DFT results

Formula  Space group  Case  Theory  Remark  Density of electronic states g(E) within roughly 0.4 eV on either side of the Fermi level [states/eV per atom]
YbBi2O4I  P4/mmm  S substituting for O, 1 in 16  DFT-r2SCAN  doubtful: two programs disagree under PBEsol  1.421